Computed values

r2SCAN on HSE06 geometries predicts that the aluminum-lanthanum pair (AlZr–LaZr) in monoclinic ZrO₂ in P2₁/c (charge -1, spin 1/2, about C1 symmetry, nucleus: Zr with 7 O at 2.08 to 2.22 Å, 3.1 Å from the atom with the most spin) (remark: this charge is never the stable one; the isotropic part lacks core polarization; in a test radical the isotropic part was over 25% off the all-electron value) has an anisotropic component (A∥ − A_iso)/2 of the ⁹¹Zr hyperfine tensor of 0.29 MHz.